First-principles data

[r2SCAN] a-InGaZnO4, Ga atom (bonded to 4 O at 1.80 to 1.88 Å) (the 3rd highest in coupling of 3 such), defect-free quenched configuration #3 (remark: such values missed their lab check; a learned potential made the glass): quadrupole coupling C_Q of ⁷¹Ga = -12.9 MHz, field-gradient asymmetry η = 0.70